{"compound": "baddeleyite-type hafnium dioxide", "system": "Ru_Hf center, spin-polarized, total moment 3 μB at charge state +1 and 2 μB at charge state 0", "method": "HISS", "remark": "such values missed their lab check", "emission width at 0 K (electron capture at charge +1) [eV]": 0.54}